Computed values

LuNiSn4 [Cmmm]; r²SCAN; formation enthalpy -0.3 eV/atom
FrH3Si [Pnma, orthorhombic]; r²SCAN; formation enthalpy -0.2 eV/atom
As2InPd7 [I4/mmm, tetragonal]; r²SCAN; formation enthalpy -0.5 eV/atom
GeIrMn3 [P213, cubic]; r²SCAN; formation enthalpy -0.3 eV/atom
NiO6SbSn [C2/c, monoclinic]; r2SCAN+U; formation enthalpy -1.4 eV/atom
AlCo8Nb3 [R3m, rhombohedral]; r²SCAN; formation enthalpy -0.1 eV/atom
Cl8K2Sn3 [C2/m, monoclinic]; r2SCAN+rVV10; formation enthalpy -1.5 eV/atom
CrMnCoSi [F-43m]; r²SCAN; formation enthalpy -0.2 eV/atom
O3PdS [P21/m, monoclinic]; r2SCAN+rVV10; formation enthalpy -1.0 eV/atom
LiEu2RuO6 [P21/c]; r²SCAN; formation enthalpy -2.4 eV/atom
AsCl13PTa [Cmc21, orthorhombic]; r2SCAN+rVV10; formation enthalpy -1.2 eV/atom
Ag2Au [I4/mmm, tetragonal]; r²SCAN; formation enthalpy -0.1 eV/atom
ScAu2Ge [Cmcm]; r²SCAN; formation enthalpy -0.5 eV/atom
AmF4Li [I41/a, tetragonal]; r²SCAN; formation enthalpy -3.7 eV/atom
CuIn2Pd9 [P4/mmm, tetragonal]; r²SCAN; formation enthalpy -0.3 eV/atom
Al9BaCu2 [I41/amd, tetragonal]; r²SCAN; formation enthalpy -0.2 eV/atom